1. near-interface V_Ga-H defect in an Al2SiO5/GaN(0001) stack, d = 3.5 Å into GaN, interface 1: Ga-polar GaN(0001)/Al2SiO5: HISS (remark: one site in one model; a metastable level in HSE06; the same calculation in HSE06 missed its lab check) thermodynamic charge transition level ε(0/-1) referenced to the GaN valence band maximum 1.80 eV
2. amorphous mixed oxide of indium, gallium and zinc in the atomic proportions 10:1:1, Zn atom (bonded to 4 O; 3.60 Å from the defect) at an O vacancy holding one H (charge -1; as H on metal; the missing O was bonded to 4 In; nearest metals In at 2.0 Å, In at 2.5 Å, In at 2.5 Å, Ga at 2.7 Å and In at 3.2 Å): HSE06 on r2SCAN geometries (remark: such values missed their lab check; a learned potential made the glass; it may ionize in a larger cell; metals trap two of the electrons, and in HSE06 such forms are almost never as stable as charge +1; includes a lasting rearrangement of the glass) ⁶⁷Zn C_Q -16.6 MHz
3. amorphous mixed oxide of indium, gallium and zinc in the atomic proportions 5:1:6, O atom (bonded to 3 In and 1 Zn; 2.69 Å from the defect) at interstitial H (charge -1; as H on metal; nearest metals Zn at 1.7 Å, Zn at 1.9 Å, In at 2.3 Å, Zn at 2.5 Å and Zn at 3.1 Å): LAK on r2SCAN geometries (remark: such values missed their lab check; a learned potential made the glass; usually not the lowest form at this charge; includes a lasting rearrangement of the glass; the sign means little, as η is near 1) C_Q (e²qQ/h) of ¹⁷O -2.46 MHz
4. amorphous mixed oxide of indium, gallium and zinc in the atomic proportions 2:3:1, In atom (neighbours O at 2.09, 2.10, 2.11 and 2.25 Å; nearest metal Ga at 3.24 Å; 2.02 Å from the defect) with the most spin in its sphere at an O vacancy with one H 3.0 Å away (charge 0; as H on metal; the missing O was bonded to 2 In, 1 Ga and 1 Zn; the metals nearest to the vacant site are In at 1.9 Å, In at 2.0 Å, In at 2.6 Å, In at 2.9 Å and In at 3.4 Å): LAK on r2SCAN geometries (remark: not checked against measurements; a learned potential made the glass; the structure isn't a minimum in HSE06; the isotropic part lacks core polarization; this form is never the stable one in HSE06) isotropic hyperfine constant A_iso of ¹¹⁵In 1872 MHz, smallest-magnitude principal value of the ¹¹⁵In hyperfine tensor 1818 MHz, principal value of A(¹¹⁵In) with the second-largest magnitude 1821 MHz, principal hyperfine parameter A_ii of ¹¹⁵In (largest in magnitude) 1975 MHz
5. amorphous mixed oxide of indium, gallium and zinc in the atomic proportions 1:4:1, Zn atom (bonded to 5 O at 1.90 to 2.33 Å), melt-quench model no. 8, without defects: LAK on r2SCAN geometries (remark: such values missed their lab check; a learned potential made the glass) ⁶⁷Zn C_Q 40.7 MHz
6. parallel-plate capacitor of wurtzite-type Ga0.67Sc0.33N(0001) with both Cu(111) plates grounded, 8-cation-layer monodomain film, minority cations ordered in zigzag chains, sharp interfaces, fcc Cu electrodes strained to the film lattice, layer index increasing in the direction of the polarization: r2SCAN+rVV10 (remark: not checked against measurements) DOS at the Fermi level in cation layer 7 0.023 per eV per cation, DOS at the Fermi level in cation layer 8 0.092 per eV per cation
7. monoclinic HfO2, defect pair of an O vacancy and Ca substituting for Hf (V_O–Ca_Hf), most stable geometry for each charge state: HSE06 (remark: the supercell may bias an open shell's anisotropy; its two charges lie on unlike sites or axes; not checked against measurements) defect level E(0/-1) − E_v, hydrostatic strain with ΔV/V₀ = -1.5% 4.319 eV, defect level E(0/-1) − E_v, hydrostatic strain with ΔV/V₀ = +1.5% 4.311 eV, Fermi level above E_V at which the stable charge state changes between 0 and -1, with -2% biaxial strain in the (001) plane 4.350 eV, Fermi level above E_V at which the stable charge state changes between 0 and -1, with +2% biaxial strain in the (001) plane 4.316 eV, (0/-1) charge transition level above the VBM at -1% strain under uniaxial stress along [100] 4.348 eV, (0/-1) charge transition level above the VBM at +1% strain under uniaxial stress along [100] 4.271 eV
8. the aqueous cleavage of the Si-O bond of Si(OSiH3)(OH)2-OSiH3 (a cluster model of SiO2) by H3PO4, 2 further explicit waters, etchant at 1 mol/L, associative path: PBE0-D3(BJ)/SMD//B3LYP-D4 (remark: this method missed its lab check; in ωB97M-V/SMD it lies below a neighboring minimum, so is no barrier from that side) Gibbs energy ΔG of the Si–O bond-breaking transition state TS3 at 25 °C referenced to infinitely separated reactants 59.7 kJ mol⁻¹
9. interstitial H near the SiO2/Si0.75Ge0.25(110) interface, with Si0.75Ge0.25 strained to match Si, within amorphous SiO2, 4.3 Å off interface 1, attached to 1 Si in charge state q = +1, to 1 Si in charge state q = -1: TASK (remark: one site in one model; shallow levels aren't counted; its rebonding leaves an atom further out short of a bond) preferred charge state in the p-type limit (Fermi level at the Si0.75Ge0.25 VBM) 1 e, most stable defect charge when the Fermi energy is at the bottom of the Si0.75Ge0.25 conduction band -1 e
10. α-Ga2O3:Ce (R-3c) with Ce_Ga on 6.25% of Ga sites, 2.6×10²¹ cm⁻³, neutral dopants in a periodic supercell, undoped r2SCAN lattice parameters, without SOC: r²SCAN (remark: not checked against measurements; the band is ill-defined, so it's taken as rigid; dopant states pin the Fermi level, so the carrier count is an estimate) E_F − E_CBM 0.491 eV
11. unpassivated Pt(111) surface, reaction OH* → O* + H* (ligand's decomposition on a metal; following H2O → OH* + H), in-plane supercell area 1.07 nm²: transition-state theory on RPBE//r2SCAN+rVV10 (remark: not checked against measurements; its electronic state is in doubt) log10(k/s⁻¹) at 100 °C 1.4, log10(k/s⁻¹) at 200 °C 3.9, log10(k/s⁻¹) at 300 °C 5.5, log10(k/s⁻¹) at 400 °C 6.6
12. amorphous SiO2 with 4.1 OH per nm², O atom (bonded to H, and to Si of the surface; donating an H bond to O) of intact adsorbed OH, coverage 0.69 per nm²: HSE06 ΔSCF on r2SCAN+rVV10 geometries (remark: not checked against measurements; one small patch, and a learned potential made the glass; the surface is metastable, as it has a lower form; a bond of the surface opens) E_B(O 1s) − E_B(O 1s of O bonded to 2 H in gas-phase H2O) -2.09 eV
13. MoSi2 in I4/mmm, Re diffusing by the vacancy mechanism, substituting for Mo, as a complex with a vacant Mo site: optB86b-vdW on r2SCAN geometries (remark: the same calculation in r2SCAN missed its lab check; may not be converged with the cell's size; a structure wasn't relaxed in its final electronic state; an upper bound) extrinsic diffusion activation energy (fixed vacancy concentration) 5.89 eV
14. (Ba, W)-codoped t-HfO2 (P42/nmc) with dopants on 6.25% and 6.25% of cation sites, respectively, σ = 0, single SQS configuration, Hf28Ba2W2O64: LDA (remark: the same calculation in r2SCAN+rVV10 missed its lab check; the tetragonal cell is distorted, and is tetragonal only on average) ε_r^S (static, mean) 38.4, ε_min^S (static, smallest principal value) 24.5, middle principal static relative permittivity at fixed strain 39.2, largest principal static dielectric constant at fixed strain 51.6
15. H in place of one Ru atom 2.3 Å below the stepped Ru(10-15) surface, H sits at the side of the vacancy, whose formation is included: rev-vdW-DF2 (remark: this method missed its lab check on pure metals; metastable, as the impurity lies lower away from the site) E_subst(H_Ru) relative to ½ H2(g) and Ru(s) 1.99 eV, segregation energy E_seg with respect to the same type of site at a depth of 3.9 Å (negative if this site is favoured) -0.57 eV
16. amorphous In-Ga oxide (In:Ga = 1:2), In atom (bonded to 6 O; 3.59 Å from the defect) at interstitial H (charge -1; as a hydroxyl; nearest metals Ga at 2.4 Å, In at 2.6 Å, Ga at 2.7 Å, Ga at 2.8 Å and Ga at 3.1 Å): r²SCAN (remark: such values missed their lab check, which had only other elements; a learned potential made the glass; metals trap two of the electrons, and in HSE06 such forms are almost never as stable as charge +1; includes a lasting rearrangement of the glass) ¹¹⁵In NQCC (C_Q) -181 MHz, asymmetry parameter η of the electric field gradient tensor 0.84
17. Zn2SnO4 (P4122) with 25% Sb substitution for Sn (3.1×10²¹ cm⁻³), neutral dopants in a periodic supercell, undoped r2SCAN lattice parameters, without SOC: LAK on r2SCAN geometries (remark: not checked against measurements) E_F relative to the CB edge (undoped host, equal number of excess electrons, jellium countercharge) 1.916 eV
18. amorphous In-Zn oxide (In:Zn = 1:3), O atom (bonded to 1 In and 3 Zn; 2.90 Å from the defect) at an O vacancy with one H 3.4 Å away (charge -1; as H on metal; the missing O was bonded to 4 Zn; the metals nearest to the vacant site are In at 1.8 Å, Zn at 1.9 Å, Zn at 1.9 Å, Zn at 2.7 Å and Zn at 3.1 Å): r²SCAN (remark: not checked against measurements; a learned potential made the glass; it may ionize in a larger cell; metals trap two of the electrons, and in HSE06 such forms are almost never as stable as charge +1; without the cell's charged background, about 0.2 eV higher per unit of positive charge; with the core hole its sign may differ) initial-state oxygen 1s core-electron binding energy minus its mean value in the film without defects 0.05 eV, O 1s BE shift (initial state only, same atom, defective minus pristine) 0.10 eV
19. a-SiOₓ (x = 1.5, Si44O66 model), reaction Si-Si + H2 → Si-H + H-Si of one molecule with one Si-Si bond, for the bond with the lowest-energy transition state found: r2SCAN+rVV10 (remark: barely checked against measurements; the glass is a bond-switching model; probably about 0.2 eV too low, to judge by coupled cluster on molecules) barrier to reaction from the molecule's energetically most favourable state beside the bond 1.43 eV
20. 12.5 cat.% Al-doped tetragonal (P42/nmc) ZrO2 with charge-compensating vacancies on 3.12% of the oxygen sites and the dopants filling consecutive cation planes perpendicular to the c axis of the polar phase, no applied stress or strain, modeled with a Zr28Al4O62 cell: r²SCAN (remark: not checked against measurements; the tetragonal cell is distorted, and is tetragonal only on average; the cell is held, and may deform if free) orientationally averaged ε_∞ 4.73
21. non-crystalline Ga-Zn oxide of metal composition Ga:Zn = 5:1, O atom (neighbours Ga at 1.89 Å (which has 4 O), Ga at 1.92 Å (4 O), Ga at 1.97 Å (6 O), Zn at 2.07 Å (6 O)), melt-quench model no. 3, without defects: r2SCAN ΔSCF (remark: not checked against measurements; a learned potential made the glass) O 1s BE shift vs. mean O BE of the defect-free film 0.46 eV
22. formation of [Te(C3H3O4)(OH)3] and H2O from [TeO(OH)2(H2O)] and C3H4O4 in aqueous solution, ligand, in any protonation state: malonate: DLPNO-CCSD(T)/CBS//B3LYP-D4 plus ωB97M-V/SMD solvation with no outer waters (remark: not checked against measurements, and ωB97M-V/SMD's mean absolute error on binding constants is 9.3 log units) log10 equilibrium constant (25 °C) 3.3
23. wurtzite AlN in P6_3mc, defect pair of Ti substituting for Al and O substituting for N (Ti_Al–O_N), most stable geometry for each charge state: HSE06 (remark: not checked against measurements) (0/-1) thermodynamic transition level above the valence band edge 5.29 eV, d(E_T − E_V)/dp, 0/-1 level 12 meV/GPa, pressure derivative of the (0/-1) level depth below the conduction-band minimum 32 meV/GPa
24. Ir in Fm-3m, Cu_Ir + N_i defect complex, pair at 1.83 Å in a cell of 108 lattice sites, no bridging host atoms, 3 Ir in the first shell of N: RPBE on rescaled r2SCAN geometries (remark: not checked against measurements) binding energy (positive for attraction) 0.179 eV
25. amorphous mixed oxide of indium, gallium and zinc in the atomic proportions 2:1:2, In atom (bonded to 6 O at 2.15 to 2.41 Å), melt-quench model no. 7, without defects: LAK on r2SCAN geometries (remark: such values missed their lab check, which had only other elements; a learned potential made the glass; the sign means little, as η is near 1) ¹¹⁵In NQCC (C_Q) 149 MHz
26. amorphous mixed oxide of indium, gallium and zinc in the atomic proportions 1:1:2, Ga atom (with a share of the trapped electrons; neighbours O at 1.87, 1.89 and 1.94 Å; nearest metal Zn at 2.34 Å; 2.52 Å from the defect) at interstitial H (charge -1; as a hydroxyl; nearest metals Ga at 2.3 Å, Zn at 2.5 Å, Ga at 2.5 Å, Ga at 2.8 Å and Zn at 3.0 Å): LAK ΔSCF on r2SCAN geometries (remark: not checked against measurements; a learned potential made the glass; metals trap two of the electrons, and in HSE06 such forms are almost never as stable as charge +1; includes a lasting rearrangement of the glass; without the cell's charged background, about 0.2 eV higher per unit of positive charge) Ga 2p BE shift vs. mean Ga BE of the defect-free film -0.75 eV
27. wurtzite GaN in P6_3mc, defect pair of Sc substituting for Ga and F substituting for N (Sc_Ga–F_N), charge state 0: r²SCAN (remark: such values missed their lab check) initial-state N 1s core-level binding energy shift relative to the pristine crystal for an atom 2.5 Å from the defect center -0.46 eV, initial-state N 1s core-level binding energy shift relative to the pristine crystal for an atom 2.8 Å from the defect center -0.31 eV, initial-state N 1s core-level binding-energy shift relative to the perfect crystal (single atom 2.9 Å from the defect center, lower value of the 2 inequivalent sites at that distance) -0.35 eV, initial-state chemical shift of the nitrogen 1s binding energy, referenced to the perfect lattice, for the atom with the higher value of 2 distinct kinds lying 2.9 Å from the centre of the defect 0.06 eV, initial-state N 1s core-level binding energy shift relative to the pristine crystal for an atom 3.0 Å from the defect center -0.03 eV, initial-state N 1s core-level binding-energy shift relative to the perfect crystal (single atom 3.5 Å from the defect center, lower value of the 2 inequivalent sites at that distance) -0.06 eV
28. β-Ga2O3(010) with no adsorbed species, band of the rock of CH3 bonded to Si (mixed with the antisymmetric Si-C stretch of CH3 bonded to Si; the 3rd highest in wavenumber of 3 such; 2 modes per cell) at the reacting site after the step SiMe3(NMe2) → SiMe3* + NMe2*, 1.4 nm² per periodic cell: rev-vdW-DF2 (remark: such values missed their lab check in r2SCAN+rVV10; the product may have lower forms) intensity-weighted harmonic frequency ΣI_iω_i/ΣI_i 669 1/cm
29. hydroxylated α-Al2O3(0001) surface with 15.3 bridging OH groups per nm², band of the O-H stretch of hydrogen-bonded OH bonded to two Al (the lower in wavenumber of 2 such; one mode per cell) at the reacting site after the step O-H* + (O)2MoF4* → (O)3MoF3* + HF (earlier: MoF6 binds at O-H and loses F as HF, then the grafted group loses F as HF to another O-H), 1.4 nm² per periodic cell: r2SCAN+rVV10 (remark: not checked against measurements; the product may have lower forms) IR intensity per cell from the dynamic dipole normal to the surface 64 km/mol
30. TiN(111) with a mixed O/OH termination (O:OH = 2:1) filling all sites of the next N layer, Hf atom (in C11H24HfN3, which has no bond to the surface; bonded to 3 N and 5 C) of reacted HfCp(NMe2)3 (turned into C11H24HfN3 (with H from the slab, with no bond to the surface)), θ = 0.62 nm⁻²: r2SCAN on r2SCAN+rVV10 geometries (remark: an idealized termination; other products may be lower) ground-state Bader charge of Hf 2.27 e
31. amorphous mixed oxide of indium, gallium and zinc in the atomic proportions 5:1:3, O atom (bonded to 1 In, 1 Ga and 2 Zn; 3.05 Å from the defect) at interstitial H (charge +1; as a hydroxyl; nearest metals Ga at 2.3 Å, In at 2.5 Å, Ga at 2.8 Å, In at 2.9 Å and Zn at 3.0 Å): r²SCAN (remark: not checked against measurements; a learned potential made the glass; includes a lasting rearrangement of the glass; without the cell's charged background, about 0.2 eV higher per unit of positive charge; with the core hole its sign may differ) initial-state oxygen 1s core-electron binding energy minus its mean value in the film without defects 0.32 eV, O 1s BE shift (initial state only, same atom, defective minus pristine) 0.27 eV
32. gas-phase silyl group transfer between IrCl(CO)3 and Si2Cl6 producing Ir(SiCl3)(CO)3 and SiCl4: transition-state theory with Eckart tunneling on r2SCAN-D4//ωB97X-D3(BJ) (remark: not checked against measurements) decadic logarithm of the reaction rate constant in cm³ per molecule per second at 100 °C in the high-pressure limit -30.9, decadic logarithm of the reaction rate constant in cm³ per molecule per second at 200 °C in the high-pressure limit -27.8, decadic logarithm of the reaction rate constant in cm³ per molecule per second at 300 °C in the high-pressure limit -25.7, decadic logarithm of the reaction rate constant in cm³ per molecule per second at 400 °C in the high-pressure limit -24.2